We ran ωB97M-V//ωB97X-D3(BJ) on removal of one neutral chlorine atom from gaseous MoH2Cl2⁻ to leave MoH2Cl⁻ (remark: not checked against measurements) and found that its dissociation energy at 0 K is 4.46 eV.

When the gas-phase dissociation n-C3F7⁺ → C2F4⁺ + CF3 (parent molecule: heptafluoropropyl radical) is calculated with ωB97M-V//ωB97X-D3(BJ) (remark: not checked against measurements), the dissociation energy at 0 K is 2.53 eV.

We ran ωB97M-V//ωB97X-D3(BJ) on the reaction Ga(NCO)3⁺(g) → Ga(NCO)2⁺(g) + NCO(g) (remark: not checked against measurements) and found that its dissociation energy at 0 K is 1.37 eV.

We ran ωB97M-V//ωB97X-D3(BJ) on the gas-phase dissociation IrCp(C2Me2)(CO)⁻ (rearranged) → IrCp(CO)⁻ + MeC≡CMe (C2Me2: 2-butyne) (remark: not checked against measurements) and found that its dissociation energy at 0 K is 1.05 eV.

We ran ωB97M-V//ωB97X-D3(BJ) on the gas-phase dissociation Zr(SiH3)Cl3⁻ → ZrCl3 + SiH3⁻ (remark: not checked against measurements) and found that its dissociation energy at 0 K is 2.78 eV.

We ran ωB97M-V//ωB97X-D3(BJ) on removal of one neutral hydrogen atom from gaseous Si2H5Cl⁻ to leave SiH2ClSiH2⁻ (parent molecule: chlorodisilane) (remark: not checked against measurements) and found that its dissociation energy at 0 K is 1.67 eV.

When loss of a neutral Lu atom from gaseous LuH⁺ to give H⁺ is calculated with ωB97M-V//ωB97X-D3(BJ) (remark: not checked against measurements; includes a large, rough spin-orbit shift; an atom's spin-orbit lowering may be too small), the dissociation energy at 0 K is 9.80 eV.

We ran ωB97M-V//ωB97X-D3(BJ) on removal of one neutral CH2 fragment from the free CH2CN⁻ ion to leave CN⁻ (parent molecule: cyanomethyl radical) (remark: not checked against measurements) and found that its dissociation energy at 0 K is 3.54 eV.

When the gas-phase dissociation MoO2Cl(OEt)⁻ → MoOCl(OEt) + O⁻ is calculated with ωB97M-V//ωB97X-D3(BJ) (remark: not checked against measurements; unsure, as CCSD(T) disagrees), the dissociation energy at 0 K is 6.64 eV.

When the gas-phase dissociation YMe2⁺ → YMe⁺ + CH3 is calculated with ωB97M-V//ωB97X-D3(BJ) (remark: not checked against measurements), the dissociation energy at 0 K is 2.82 eV.

When the gas-phase dissociation HfOI2⁻ → HfOI + I⁻ is calculated with ωB97M-V//ωB97X-D3(BJ) (remark: not checked against measurements), the dissociation energy at 0 K is 2.92 eV.

When the gas-phase dissociation InH3(PMe3)⁺ (in loosely held pieces) → InH2(PMe3)⁺ + H is calculated with ωB97M-V//ωB97X-D3(BJ) (remark: not checked against measurements), the dissociation energy at 0 K is 1.45 eV.

We ran ωB97M-V//ωB97X-D3(BJ) on the gas-phase dissociation Htriaz⁺ (rearranged) → (CH3)2CHNN + NHiPr⁺ (rearranged) (parent molecule: 1,3-diisopropyltriazene) (remark: not checked against measurements; the ion is at best metastable) and found that its dissociation energy at 0 K is -0.67 eV.

When the gas-phase dissociation CHF=CF⁻ → CHFC⁻ + F (parent molecule: 1,2-difluorovinyl radical) is calculated with ωB97M-V//ωB97X-D3(BJ) (remark: not checked against measurements), the dissociation energy at 0 K is 4.66 eV.

We ran ωB97M-V//ωB97X-D3(BJ) on the gas-phase dissociation BCl2(Me-amd)⁻ → BCl(Me-amd)⁻ + Cl (Me-amd: N,N'-dimethylacetamidinato) (remark: not checked against measurements) and found that its dissociation energy at 0 K is 4.08 eV.

When the gas-phase dissociation GeH(NMe2)⁻ → Ge(NMe2)⁻ + H is calculated with ωB97M-V//ωB97X-D3(BJ) (remark: not checked against measurements; a ground state's spin is unsure), the dissociation energy at 0 K is 2.90 eV.

We ran ωB97M-V//ωB97X-D3(BJ) on the dissociation of gas-phase SiFBr2⁺ into SiFBr⁺ and Br (remark: not checked against measurements) and found that its dissociation energy at 0 K is 3.91 eV.

We ran ωB97M-V//ωB97X-D3(BJ) on the gas-phase dissociation InH2(OiPr)⁺ → InH(OiPr) + H⁺ (remark: not checked against measurements) and found that its dissociation energy at 0 K is 7.87 eV.

We ran ωB97M-V//ωB97X-D3(BJ) on the reaction HfOI⁺(g) → HfI(g) + O⁺(g) (remark: not checked against measurements) and found that its dissociation energy at 0 K is 13.80 eV.

When the gas-phase dissociation TaFCl3⁺ → TaFCl2⁺ + Cl is calculated with ωB97M-V//ωB97X-D3(BJ) (remark: not checked against measurements), the dissociation energy at 0 K is 4.74 eV.

When the gas-phase dissociation V(iPr)Cl3⁺ (rearranged) → V(iPr)Cl2⁺ + Cl is calculated with ωB97M-V//ωB97X-D3(BJ) (remark: not checked against measurements), the dissociation energy at 0 K is 3.28 eV.

We ran ωB97M-V//ωB97X-D3(BJ) on the reaction CdS⁻(g) → Cd(g) + S⁻(g) (remark: not checked against measurements) and found that its dissociation energy at 0 K is 1.29 eV.

We ran ωB97M-V//ωB97X-D3(BJ) on the gas-phase dissociation ScEtCl2⁻ (rearranged) → ScCl2⁻ + C2H5 (remark: not checked against measurements) and found that its dissociation energy at 0 K is 2.49 eV.

We ran ωB97M-V//ωB97X-D3(BJ) on the reaction RhFCl⁺(g) → RhF(g) + Cl⁺(g) (remark: not checked against measurements; a ground state's spin is unsure) and found that its dissociation energy at 0 K is 5.81 eV.